{"formula": "cubic Al3Co5", "sg": "Im-3m, #229", "xc": "MACE-MPA-0 (machine-learned potential)", "lowest optical-branch frequency at the BZ center (negative for an imaginary mode) [cm⁻¹]": 102.2}
{"formula": "monoclinic magnesium metagermanate", "sg": "P21/m, #11", "case": "+3.6% biaxial strain in the (001) plane", "xc": "SevenNet-0+D3(BJ) (machine-learned potential)", "lowest optical-branch frequency at the BZ center (negative for an imaginary mode) [cm⁻¹]": 80.79}
{"formula": "orthorhombic Ni5Ti", "sg": "Cmmm, #65", "xc": "EAM (force field)", "lowest optical-branch frequency at the BZ center (negative for an imaginary mode) [cm⁻¹]": 165.2}
{"formula": "cubic barium silicide", "xc": "SG4", "lowest optical-branch frequency at the BZ center (negative for an imaginary mode) [cm⁻¹]": 56.18}
{"formula": "In5N3As2", "sg": "R-3m", "xc": "r²SCAN", "lowest optical-branch frequency at the BZ center (negative for an imaginary mode) [cm⁻¹]": 51.11}
{"formula": "tetragonal Au2Ti", "sg": "I4/mmm, #139", "case": "+2.4% uniaxial strain along [100], other dimensions held", "xc": "GGA-PBEsol", "lowest optical-branch frequency at the BZ center (negative for an imaginary mode) [cm⁻¹]": 111.8}
{"formula": "trigonal diindium sulfide", "sg": "P-3m1, #164", "xc": "HSE", "lowest optical-branch frequency at the BZ center (negative for an imaginary mode) [cm⁻¹]": 74.99}
{"formula": "Ir2NiGa", "sg": "P4/mmm", "xc": "GGA-PBEsol", "lowest optical-branch frequency at the BZ center (negative for an imaginary mode) [cm⁻¹]": 65.87}
{"formula": "monoclinic elemental chlorine", "sg": "P21/c, #14", "case": "at 4.5 GPa", "xc": "r2SCAN+D3(BJ)", "lowest optical-branch frequency at the BZ center (negative for an imaginary mode) [cm⁻¹]": 105.5}
{"formula": "tetragonal PdV2", "sg": "P4/nmm, #129", "case": "at 6 GPa", "xc": "r²SCAN", "lowest optical-branch frequency at the BZ center (negative for an imaginary mode) [cm⁻¹]": 91.55}
{"formula": "cubic NiCuNbMg", "sg": "F-43m, #216", "xc": "GGA-PBEsol", "lowest optical-branch frequency at the BZ center (negative for an imaginary mode) [cm⁻¹]": 128.0, "electron-phonon coupling strength λ": 0.263, "mean free path le of conduction electrons at 300 K [nm]": 5.978}
{"formula": "tetragonal ScSbSe", "sg": "I4/mmm, #139", "xc": "PET-OMat-S (machine-learned potential)", "lowest optical-branch frequency at the BZ center (negative for an imaginary mode) [cm⁻¹]": 48.08}
{"formula": "cubic InHf3B", "sg": "Pm-3m, #221", "xc": "PET-MAD-S 1.6 (machine-learned potential)", "lowest optical-branch frequency at the BZ center (negative for an imaginary mode) [cm⁻¹]": 108.9}
{"formula": "TaRhNiCu", "sg": "I-4m2", "xc": "HSE12s", "lowest optical-branch frequency at the BZ center (negative for an imaginary mode) [cm⁻¹]": 143.9}
{"formula": "tetragonal AlTaW2", "sg": "P42/mmc, #131", "xc": "PET-OMAD-S (machine-learned potential)", "lowest optical-branch frequency at the BZ center (negative for an imaginary mode) [cm⁻¹]": 102.0}
{"formula": "tetragonal ZnCaSi2N4", "sg": "I-4, #82", "xc": "PET-OMAD-S+D3(BJ) (machine-learned potential)", "lowest optical-branch frequency at the BZ center (negative for an imaginary mode) [cm⁻¹]": 171.3, "direction-averaged lattice contribution to the thermal conductivity at 300 K [W/m·K]": 11.52, "phonon thermal conductivity perpendicular to the c-axis at 300 K [W/m·K]": 12.57, "c-axis lattice thermal conductivity at 300 K [W/m·K]": 9.409, "isotropic average of the lattice thermal conductivity tensor at 300 K in the absence of isotopic disorder [W/m·K]": 11.74}